Simulation summary

crystal, symmetry, case, theory, result
CoGa2, No. 123, "+2% (110) biaxial strain, out-of-plane dimension fixed", PBEsol, "N(E) within ~0.2 eV of E_F 0.565 states/eV per atom; Fermi velocity averaged over the Fermi surface 5.123 10⁵ m/s; Drude ħω_p (rms average over x, y and z) 5.669 eV; direction-averaged ρλ 9.408 10⁻¹⁶ Ω m²; energy difference ΔE with respect to the unstrained lattice 11.50 meV atom⁻¹; average in-plane stress (σ_xx + σ_yy)/2 (tensile > 0) 6.010 GPa"
Cr3Hf2Mn, No. 166, +3.6% axial strain in the [11-20] direction, PBEsol, N(E) within ~0.2 eV of E_F 0.698 states/eV per atom; energy difference ΔE with respect to the unstrained lattice 11.59 meV atom⁻¹; applied uniaxial stress (σ > 0 for tension) 7.294 GPa